Simulation summary

## tetragonal LiCuO in I4/mmm
r²SCAN's bands fitted to HSE06's (with spin-orbit coupling) results
band gap of the bands used, in HSE06 with spin-orbit coupling: 2.42 eV

## monoclinic Hf6N5 in C2/m
phonons alone in r²SCAN, at 300 K results
mean free path of electrons at 300 K in r2SCAN: 4.3 nm

## Pd21Ge8 in I41/a
DFT (r2SCAN) results
computed band gap: 0.00 eV

## tetragonal CuHg2AlS4 in I-4, bands: hse06, direction: fastest, kelvin: 300, field: 100, length: 50, alpha: 0.63
ensemble Monte Carlo (on r²SCAN's valleys corrected by HSE06, with an input set by hand) results
remark: with an input chosen by hand
maximum drift velocity of electrons: 1.81 10⁷ cm/s
field at which electrons reach 90% of their maximum velocity: 26 kV/cm
field at the electrons' peak velocity: 33 kV/cm
fall of the electrons' velocity between the field of its maximum and twice that field: 30 %
drift velocity of electrons at 100 kV/cm: 1.00 10⁷ cm/s
mean energy of electrons at 100 kV/cm: 0.968 eV

## tetragonal Mg30CdZnO32 in P4/mmm
r²SCANh results
computed band gap: 5.73 eV

## tetragonal ordered Mg0.2Hg0.8Te in I-4
hybrid DFT (HSE06) results
computed least direct gap: 0.58 eV
computed band gap with spin-orbit coupling: 0.29 eV
density: 6.95 g/cm³
energy above competing phases: 7 meV/atom

## (0001)-oriented trigonal DyFe2Al surface in P-3m1
DFT (r2SCAN) results
surface energy: 1.73 J/m2

## orthorhombic Rh5Ge3 in Pbam
DFT (r2SCAN) results
volume: 14.2 Å³/atom